DFT results

## Mg₂Y₃H₄ in I4/mmm
DFT-r2SCAN results
calculated E_g: 0.00 eV

## PaAs₂ in P4/nmm
DFT-r2SCAN results
calculated E_g: 0.00 eV

## BeNa₂B₂O₅ in C2/c
DFT-HSE06 results
calculated E_g: 6.76 eV

## KSi₂O₃F₃ in F4̄3m
DFT-HSE06 results
calculated E_g: 7.17 eV

## ZrFeCl₆ in C2/c
r2SCAN+U results
calculated E_g: 2.73 eV

## Cu₅AgI₆ in P3m1
r2SCAN+rVV10 results
calculated E_g: 1.70 eV

## cubic lanthanum titanium trioxide, no spin
DFT-PBE results
calculated E_g: 0.00 eV
observed: LaTiO3 (phase not stated): band gap 0.2 eV (Mott insulating phase, approximate)

## BaZnOTe in R3m
DFT-HSE06 results
calculated E_g: 2.87 eV

## Mn₄As₂Te in R3̄m
DFT-HSE06 results
calculated E_g: 0.94 eV

## defect chalcopyrite mercury gallium telluride
DFT-HSE06 results
calculated E_g: 1.53 eV

## CsLiCd3O4 in Cm
DD-r2SCANH with spin-orbit coupling results
calculated E_g: 3.05 eV

## potassium scandium tungstate in C2/m
DFT-HSE06 results
calculated E_g: 4.72 eV

## SnTlS₂ in R3̄
DFT-r2SCAN results
calculated E_g: 0.00 eV

## InSc₂KTe₄ in C2/m
an optimally tuned hybrid with spin-orbit coupling results
calculated E_g: 1.19 eV

## PtSrO₃ in R3̄
DFT-HSE06 results
calculated E_g: 3.07 eV

## Li8Au2S5 in I4/m
DFT-HSE06 results
calculated E_g: 2.67 eV